DFT results

CuRbO [Cmcm] was studied in r2SCAN+U, where its net spin moment equals 0.00 Bohr magnetons per atom.
Within r2SCAN, Sn3Pt2Sb [Pn-3m] is found to have a net spin moment of 0.00 Bohr magnetons per atom.
Li2Cu5S5 [P63/mmc] was studied in r2SCAN, where its net spin moment equals 0.00 Bohr magnetons per atom.
Within r2SCAN+U, Nb3TaCu2O11 [C2/c] is found to have a net spin moment of 0.00 Bohr magnetons per atom.
AlBe6CuLi [I41md] was studied in r2SCAN, where its net spin moment equals 0.00 Bohr magnetons per atom.
In10Au7Cs3 [P-3m1] was studied in r2SCAN, where its net spin moment equals 0.00 Bohr magnetons per atom.
Within r2SCAN+rVV10, Bi7Te [Pnnm] is found to have a net spin moment of 0.00 Bohr magnetons per atom.
LiGe3N4 [Pbca] was studied in r2SCAN+rVV10, where its net spin moment equals 0.00 Bohr magnetons per atom.
Ga5Pt [I4/mcm] was studied in r2SCAN, where its net spin moment equals 0.00 Bohr magnetons per atom.
Within r2SCAN+rVV10, InSb2O6 [P42/mnm] is found to have a net spin moment of 0.00 Bohr magnetons per atom.
Within HSE06+D3, wurtzite zinc sulfide [P63mc] is found to have a net spin moment of 0.00 Bohr magnetons per atom.
Within r2SCAN, Ir3LaSiB [P-6m2] is found to have a net spin moment of 0.00 Bohr magnetons per atom.
Within PBEsol, BaN4 [I4/mmm] is found to have a net spin moment of 0.00 Bohr magnetons per atom.
Within r2SCAN+rVV10, Sr4Hf3O10 [I4/mmm] is found to have a net spin moment of 0.00 Bohr magnetons per atom.
TcZr4 [I4/m] was studied in r2SCAN, where its net spin moment equals 0.00 Bohr magnetons per atom.
Within r2SCAN, WSnLi2N4 [Pmn21] is found to have a net spin moment of 0.00 Bohr magnetons per atom.
SrMgOTe [P3m1] was studied in r2SCAN, where its net spin moment equals 0.00 Bohr magnetons per atom.
Within r2SCAN, Ir2NiS4 [Fd-3m] is found to have a net spin moment of 0.00 Bohr magnetons per atom.
Within r2SCAN, CoZn2O3 [Imm2] is found to have a net spin moment of 0.00 Bohr magnetons per atom.
Rh7As5Se11 [R3] was studied in r2SCAN, where its net spin moment equals 0.00 Bohr magnetons per atom.
Sn2CuLiTe2Se [R3m] was studied in HSE06, where its net spin moment equals 0.00 Bohr magnetons per atom.
Within r2SCAN, LaBaN4 [C2] is found to have a net spin moment of 0.00 Bohr magnetons per atom.
Within r2SCAN+rVV10, LiBC [P63/mmc] is found to have a net spin moment of 0.00 Bohr magnetons per atom.
Within r2SCAN, GaCaC3 [P6/mmm] is found to have a net spin moment of 0.00 Bohr magnetons per atom.
Within HSE06, NbSiO4 [I41/amd] is found to have a net spin moment of 0.00 Bohr magnetons per atom.
Pb3Cd2O8 [P63mc] was studied in r2SCANh, where its net spin moment equals 0.00 Bohr magnetons per atom.
ReVTa [Imma] was studied in r2SCAN, where its net spin moment equals 0.00 Bohr magnetons per atom.
ThHfGe2C12 [P3m1] was studied in PBEsol, where its net spin moment equals 0.00 Bohr magnetons per atom.
Within r2SCAN, Ag3AsSe4 [I-42m] is found to have a net spin moment of 0.00 Bohr magnetons per atom.
Within r2SCAN+rVV10, Sb2Te [P-3m1] is found to have a net spin moment of 0.00 Bohr magnetons per atom.
TiGeVO6 [P42nm] was studied in r2SCAN+U, where its net spin moment equals 0.00 Bohr magnetons per atom.
CaGa2O4 (calcium gallate) [R-3m] was studied in HSE06, where its net spin moment equals 0.00 Bohr magnetons per atom.